First-principles data

When the elementary step CHCHCHCHCHCH* + O* → CHCHCHCCHCH* + OH* on Rh(100) is calculated with harmonic transition-state theory on r2SCAN+rVV10//rev-vdW-DF2 (remark: the same calculation in rev-vdW-DF2 missed its lab check on barriers), the log10 of the forward rate constant in s⁻¹ at 200 °C, per site at unit coverages is -4.0, the log10 of the forward rate constant in s⁻¹ at 300 °C, per site at unit coverages is -1.2, the log10 of the forward rate constant in s⁻¹ at 400 °C, per site at unit coverages is 0.9 and the 300 °C reverse rate constant per site at unit coverages, log10(k/s⁻¹) is -2.0.